Calculated properties

Ca2AlBiO6 (I4/m) was studied in DFT (PBEsol) (remark: doubtful), where its hole mass (harmonic mean over directions) equals 1.882 m_e.
tetragonal TiZn2Si (P4/mmm, #123) (+2% biaxial strain in the (001) plane) was studied in DFT (LDA), where its computed band gap equals 0.00 eV.
Within MACE-MPA-0 (machine-learned potential), orthorhombic NiRh2 (Immm, #71) is found to have a lowest optical phonon at the zone centre (negative if imaginary) of 130.6 cm⁻¹.
Within BEEF-vdW, monoclinic Hf2ZrMoSe8 (C2/m, #12) (remark: not the ground state) is found to have a density of states within about 0.4 eV of the Fermi level of 0.501 states/eV per atom and a largest spin moment on one atom of 0.000 μB.